When tetragonal Ca₄PS₂Cl (space group I4/mmm, No. 139) is calculated with GGA-PBEsol, the energy of formation is -1.96 eV per atom.
When monoclinic Ti₃SrBa₂O₉ (space group Pm, No. 6) is calculated with GGA-PBEsol, the energy of formation is -3.27 eV per atom.
When In2AsSb (space group F-43m) is calculated with r²SCAN, the energy of formation is -0.29 eV per atom.
We ran r²SCAN on tetragonal In₈Cu₂AuAg (space group I4/mmm, No. 139) and found that its energy of formation is -0.12 eV per atom.
We ran GGA-PBEsol on monoclinic BiAu₃Te₄ (space group C2/m, No. 12) and found that its energy of formation is -0.08 eV per atom.
We ran PET-OMat-S (machine-learned potential) on Y4TiP5 (space group I4/m) and found that its energy of formation is -1.48 eV per atom.
When YCu3B2 (space group P6/mmm) is calculated with vdW-DF2, the energy of formation is 0.14 eV per atom.
When tetragonal NaIF (space group I4/mmm, No. 139) is calculated with WC, the energy of formation is -1.92 eV per atom.
When monoclinic CoTeCl (space group C2/m, No. 12) is calculated with MS-B86bl (remark: doubtful: it includes the strain energy of another functional's geometry), the energy of formation is -0.38 eV per atom.
When Pt2NiAg3 (space group C2/m) is calculated with r2SCAN+rVV10, the energy of formation is 0.04 eV per atom.
When triclinic AgCuN₂C₂O₂ (space group P-1, No. 2) (P-1-type order, 100% pairs of dissimilar atoms) is calculated with rev-vdW-DF2, the energy of formation is 0.29 eV per atom.
When triclinic Mo₂Cu₂O₇ (space group P-1, No. 2) is calculated with HSE, the energy of formation is -1.49 eV per atom.